A sheet of Ge4SSe2Te in Pm (3 layers) was studied in GW (G0W0@r2SCAN), where its theoretical smallest direct gap equals 1.568 eV. Within rev-vdW-DF2, a 2D sheet of ScSbS3 in P2_1/m (2 layers) is found to have a theoretical smallest direct gap of 1.101 eV. A (001)-oriented surface of Cu2ZrSSeTe in C2/m (7.0 Å film) was studied in HSEsol, where its theoretical smallest direct gap equals 1.023 eV. Within r2SCAN, the (110) surface of Rb2SiF6 in Fm-3m (5.9 Å film) is found to have a theoretical smallest direct gap of 7.663 eV. Within HSE06, a (010)-oriented surface of BaCaSi in Pnma (7.5 Å film) is found to have a theoretical smallest direct gap of 0.474 eV. Within HSE06, a (11-20)-oriented surface of Sr2AsI in R-3m (9.1 Å film) is found to have a theoretical smallest direct gap of 1.662 eV. ZnInAsSe in R3m was studied in HSE06, where its theoretical smallest direct gap equals 0.947 eV and its hole mass (harmonic mean over directions) equals 0.163 m_e. A (11-20)-oriented surface of hexagonal delafossite YCuO2 (3.5 Å film) was studied in LDA, where its theoretical smallest direct gap equals 2.417 eV.